{"compound": "Ru₂VGe (ruthenium vanadium germanide)", "space_group": "P4/mmm, tetragonal", "method": "DFT-r2SCAN", "average QTAIM atomic volume of Ru [Å^3]": 16.1, "average QTAIM atomic volume of V [Å^3]": 9.1, "average QTAIM atomic volume of Ge [Å^3]": 12.4}
{"compound": "YbB₂C", "space_group": "P4₂/mbc, tetragonal", "method": "DFT-r2SCAN", "V/N [Å3/atom]": 10.5}